Simulation summary

According to dielectric-dependent r²SCAN hybrid on r²SCAN geometries, interstitial Hf at the Frank partial of interstitial type in Si (Fd-3m) (Burgers vector 1/3⟨111⟩, line along ⟨110⟩, fault plane (111), core structure: 5/7 ring, with every atom fourfold, one defect per 15.4 Å of line) (remark: the same calculation in r2SCAN missed its lab check) has a segregation energy from the bulk (charge state +1) to the dislocation core (charge state 0), Fermi level at mid-gap, sign chosen so that positive means attraction of 1.84 eV.
According to r2SCAN, titanium on the aluminum sublattice at a threading screw dislocation with b = [0001] in AlN (#186) (pure screw, b = [0001] along its own line, minimum-energy core found, single defect in a cell 10.0 Å long along the line) (remark: this method missed its lab check in Si) has a binding energy to the dislocation (positive = attractive) at a Fermi level 1.18 eV above the VBM of 1.22 eV and a binding energy to the dislocation (positive = attractive) at a Fermi level 3.33 eV above the VBM of 2.70 eV.